formula; space group; method; result
orthorhombic V2AlZn5; C222; BLYP; "N(E) within ~0.4 eV of EF 0.690 states/eV per atom; spin polarisation in the vicinity of the Fermi level -7.76 %; largest on-site spin moment 2.039 μ_B"
GaSb; Pa-3; MS-PBEl; N(E) within ~0.4 eV of EF 0.187 states/eV per atom